Simulation summary

Crystal; Symmetry; System; Theory; Result
Fe₂AlSi; #123; -; HSE06; elastic-constant Debye temperature T_D 742.9 K
Hf3O; P-31c; -; MN12-SX; calculated energy gap 0.00 eV
orthorhombic dichromium boride; -; biaxially strained by +1.2% in the (001) plane; r2SCAN+rVV10; density of states within about 0.4 eV of the Fermi energy 0.764 states/eV per atom
Co2AuAl4; Imm2; -; PBEsol; V/N 13.5 Å^3/atom